TM predicts that Al2In2BN2As3 (Pm) has a D(E) averaged from about 0.4 eV below to about 0.4 eV above EF of 0.157 states/eV per atom.